Simulation summary

* one adsorbed Bi atom on an Au(111) substrate: PBEsol (remark: the same calculation in r2SCAN+rVV10 missed its lab check on barriers) lowest hopping diffusion barrier 0.162 eV
* amorphous In-Zn oxide (In:Zn = 1:1), In atom (neighbours O at 2.10, 2.11, 2.12, 2.15 and 2.17 Å; nearest metal Zn at 3.09 Å; 2.48 Å from the defect) at an O vacancy (charge +2; the missing O was bonded to 3 In and 1 Zn; nearest metals In at 2.0 Å, Zn at 2.2 Å, In at 2.4 Å, In at 2.5 Å and In at 3.5 Å): r²SCAN ΔSCF (remark: not checked against measurements; a learned potential made the glass; without the cell's charged background, about 0.2 eV higher per unit of positive charge) ΔE_B(In 3d) with respect to the pristine-film In average 0.49 eV
* antipolar orthorhombic (Pbca) Hf0.5Zr0.5O2 with Ba on 3.12% of the cation sites and W on 3.12% of the cation sites, stress-free, one quasi-random Hf15Zr15BaWO64 cell: LDA (remark: not checked against measurements) shortest edge length of the pseudo-cubic unit cell 4.987 Å, b_pc (a_pc ≤ b_pc ≤ c_pc) 5.035 Å, maximum pseudocubic lattice parameter 5.207 Å
* La2O3(0001) (hexagonal, bare surface), ligand transfer O* + Hhfac → O-H* + hfac*, which hands hfac to a top La atom (originally bonded to 6 O), simulation cell with a 1.20 nm² cross-section parallel to the surface: r²SCAN+rVV10 (remark: not checked against measurements) ΔE from the separated reactants to the product -2.35 eV
* W2C [No. 162], point defect Sn_C, most stable of the symmetry-inequivalent sites: r2SCAN q_Bader(Sn) -0.02 e, Sn site moment, m(Sn) 0 μ_B, trace of the relaxation volume tensor 18.0 Å³, shortest tin-tungsten distance 2.45 Å
* N diffusion along the Σ3 (112)[1-10] symmetric tilt grain boundary in bcc W: r2SCAN (remark: this method missed its lab check) excess energy of N on a substitutional site over the most favorable N configuration there 2.18 eV, interstitial nitrogen energy relative to the most stable nitrogen state there 0.00 eV
* solid Ti(C15H39N4Si3)(Me) (C15H39N4Si3 has SMILES C[Si](C)(C)[N-]CCN(CC[N-][Si](C)(C)C)CC[N-][Si](C)(C)C), molecular crystal, space group Pbca, 8 formula units per primitive cell, hypothetical packing copied from the Zr analogue: rev-vdW-DF2 d_avg(Ti–N) 2.091 Å, d_avg(Ti–C) 2.149 Å, minimum intermolecular H–H distance 2.14 Å, shortest non-bonded C...H distance between molecules 2.80 Å, minimum intermolecular C–C distance 3.53 Å
* a-In-Zn-O (cation ratio In:Zn = 1:5), O atom (bonded to 1 In and 2 Zn; 3.74 Å from the defect) at interstitial H (charge +1; as a hydroxyl; nearest metals Zn at 2.4 Å, Zn at 2.5 Å, Zn at 2.5 Å, Zn at 2.6 Å and In at 2.7 Å): r2SCAN (remark: not checked against measurements; a learned potential made the glass; without the cell's charged background, about 0.2 eV higher per unit of positive charge; with the core hole its sign may differ) initial-state contribution to the O 1s binding energy shift from the average over O atoms in the defect-free film -0.38 eV, initial-state O 1s core-level shift (CLS) from the same atom's binding energy in the pristine structure 0.07 eV
* bare wurtzite ZnO(10-10) surface, C atom (in C2H6In; bonded to 3 H and In; one of 2 alike) of the adsorbed product of the step InMe3 → InMe2* + Me*, at a coverage of 0.75/nm²: r²SCAN on r²SCAN+rVV10 geometries (remark: the product may have lower forms) Q_Bader of C (ground state) -0.36 e, QTAIM charge of C in the presence of the core hole, including the hole's charge -1.19 e, ΔN_Bader of the adsorbate (core-hole state minus ground state, overestimates charge transfer) 0.18, range (max − min) of C 1s shifts over like atoms in the initial-state approximation 0.22 eV
* bare (110)-oriented RuO2 surface, ordered monolayer of the sulfonic acid C8H18O3S (R-SO3H → RSO3* + H*, R = octyl, H* on a surface anion), surface density 2.55 molecules per nm², 1 in each cell: rev-vdW-DF2 (remark: not checked against measurements; r2SCAN+rVV10's magnetism here may be an artefact) work function Φ of the uncoated substrate 5.68 eV
* 4-atom Al cluster on the bare TaC(100) surface, best structure from the search, no reaction with the substrate: RPBE (remark: the same calculation in r2SCAN+rVV10 missed its lab check) energy gain per atom on clustering of isolated adatoms (positive if clustering is favourable) 0.34 eV, adatom detachment energy (one atom, final state an isolated adatom) 0.52 eV, formation energy per metal atom (reference: bulk metal) 0.17 eV, E_b/n relative to isolated gas-phase atoms (positive = bound) 2.99 eV, E_2 + E_2 − E_N (adsorbed clusters, N the total number of atoms) 0.28 eV
* BBr2* on Mo(111): RPBE//rev-vdW-DF2 (remark: the same calculation in rev-vdW-DF2 missed its lab check; some starts fell apart, so it may be short-lived) ΔE_f (vs. HBr(g), BH3(g), H2(g)) -2.56 eV